First-principles data

hydrogenated amorphous silicon carbonitride (SiCN:H) with 21% H (modelled as Si46N32C26H28), reaction Si-H + HF → Si-F + H2 of one molecule with one Si-H bond, at one 1.49 Å bond picked as typical, with the attacked Si bonded to H at 1.49, N at 1.87, C at 1.88 and C at 1.98 Å, and the leaving H to 1 Si by r2SCAN+rVV10 (remark: barely checked against measurements; the glass is a bond-switching model; this glass's gap and easiest reactions may be those of defects; probably about 0.2 eV too low, to judge by coupled cluster on molecules) => ETS (vs. free gas + empty glass) 1.09 eV, activation energy relative to the molecule's lowest-energy state next to the bond 1.59 eV
a-HfO2 (6.7 OH/nm²), reaction O-H* + Hf(MeCp)2Me(OMe) → O-Hf(MeCp)2(OMe)* + CH4 (Hf(MeCp)2Me(OMe) = methoxo(methyl)bis(methylcyclopentadienyl)hafnium) at a full inhibitor layer of aniline (bound by aniline + OH* → C6H6N* + H2O; 4.2 per nm²), 1.19 nm² cell by ωB97M-V//r2SCAN+rVV10 (remark: not checked against measurements; a surface atom is drawn up, over an unknown barrier; from a constrained structure, not a true saddle; one patch of a glass that a learned potential made) => transition-state energy relative to the separated reactants 3.07 eV, transition-state energy relative to the adsorbed state 4.01 eV, TS energy on the inhibited surface relative to that on the uninhibited surface, each at its best site 3.56 eV